According to r²SCAN, with independent particles, TiNi$_{2}$Zn [Fm-3m, #225] (gap: HSE06, wavelength: 438, period: 120, width: 36, height: 180) has an optical constant n of the film at a wavelength of 438 nm of 3.47 and an Im(ñ) of the film at 438 nm of 2.94.